DFT results

With r2SCAN meta-GGA, we obtain for BaY2TiN4 [Cmcm] a Ba-site Vzz of 12.8 ×10²¹ V/m², an asymmetry parameter of the electric field gradient at Ba of 0.49, a magnitude of the Ba quadrupole coupling constant of 73.2 MHz, a highest nuclear quadrupole resonance frequency of barium of 38.1 MHz, an Y-site Vzz of 3.38 ×10²¹ V/m² and an asymmetry parameter of the electric field gradient at Y of 0.09.
With r2SCAN+rVV10, we obtain for PtSnO₄ [No. 12] an O 2p orbital occupancy per atom of 4.9 and a barycentre of the filled part of the O 2p band referenced to the valence band edge Ev of -3.51 eV.
With HSE06 hybrid DFT, we obtain for C₁₀H₈N₂S₂ [No. 14] a calculated direct band gap of 3.84 eV and a calculated band-gap energy (incl. SOC) of 3.61 eV.
With r2SCAN shifted to the HSE06 gap with spin–orbit coupling, we obtain for TlPbGaF₆ [No. 149] a threshold energy for direct absorption of 1 per micrometer of 5.54 eV, a calculated absorption onset energy minus bandgap of 0.43 eV, a threshold energy for direct absorption of 10 per micrometer of 5.56 eV, an α_direct at λ = 589 nm of 0.00 per μm and an ideal PCE at 0.5 μm absorber thickness (direct transitions only) of 0.0 %.
With r2SCAN with spin–orbit coupling, we obtain for AgTlAt₂ [No. 140] a spin splitting ΔEVB of 0.00 meV, a linear-in-k valence-band spin-splitting parameter of 0.00 eV Å, a conduction-electron spin splitting of 0.00 meV and a spin-splitting strength α in the conduction band of 0.00 eV Å.
Calculations on Y₂CrTiO₆ [No. 14] with r2SCAN+U shifted to the HSE06 gap yield a calculated absorption onset energy minus bandgap of 0.31 eV, a threshold energy for direct absorption of 10 per micrometer of 4.69 eV, an α_direct at λ = 589 nm of 0.00 per μm and an ideal PCE at 0.5 μm absorber thickness (direct transitions only) of 10.9 %.
Calculations on Bi₅Al₃Br₁₂ [No. 167] with r2SCAN shifted to the HSE06 gap with spin–orbit coupling yield a calculated absorption onset energy minus bandgap of 0.02 eV, a threshold energy for direct absorption of 10 per micrometer of 2.67 eV, an α_direct at λ = 589 nm of 3.4 per μm and an ideal PCE at 0.5 μm absorber thickness (direct transitions only) of 21.0 %.
With r2SCAN meta-GGA, we obtain for YAu2(SO4)4 [C2/m] an electron effective mass m* of 6.00 mₑ.
With r2SCAN meta-GGA, we obtain for InGa₂CrSe₆ [No. 15] an effective mass mn* for electrons 8° away from the a axis of 0.90 mₑ, an electron effective mass along b of 1.1 mₑ and an effective mass of electrons at an angle of 8° to the normal of the ab plane of 5.0 mₑ.
With r2SCAN+rVV10, we obtain for K₂SnI₂Cl₂ [No. 12] a m* of holes at 5° from the c-axis of 0.64 mₑ, a mh* along b of 0.90 mₑ and a valence-band hole effective mass at an angle of 5° to the reciprocal axis a* of 4.8 mₑ.
Calculations on Sc₅Ni₄Rh [No. 123] with r2SCAN meta-GGA yield a plasma frequency of 5.29 eV, an rms electron group velocity at EF of 5.44 ×10⁵ m/s, a ρλ of 9.98 ×10⁻¹⁶ Ω m², a lowest Drude plasma frequency of 5.27 eV, a maximum plasma energy ħω_p of 5.32 eV and an electrical resistivity times electron mean free path (ρ·λ) for transport along the best axis of 9.69 ×10⁻¹⁶ Ω m².
Calculations on Fe₂Pt₉Zn [No. 123] with r2SCAN with spin–orbit coupling yield a magnetic anisotropy constant K of 1.42 MJ/m³ and a MCA energy of 0.78 meV per magnetic atom.